Simulation summary

Ti5Si3 in P63/mcm, B trapped at a vacancy of Ti, the lowest of the inequivalent Ti sites, B next to 1 Si and 8 Ti, one Si atom moved from its own site to a site of Ti / r²SCAN (remark: not checked against measurements; a site further from the vacancy may bind it more) / interstitial B–vacancy binding energy without zero-point correction (positive = attractive): -1.08 eV / ZPE-corrected binding energy of interstitial boron to the vacancy (positive for attraction): -1.05 eV